DFT results

LaRhSi<sub>3</sub> in I4mm, tetragonal / PBE / D(E) averaged from about 0.2 eV below to about 0.2 eV above E<sub>F</sub> 0.361 states/eV per atom
δ′-dititanium nitride in I4<sub>1</sub>/amd, tetragonal, (110) slab, 4.4 Å thin film / PBEsol / D(E) averaged from about 0.2 eV below to about 0.2 eV above E<sub>F</sub> 1.247 states/eV per atom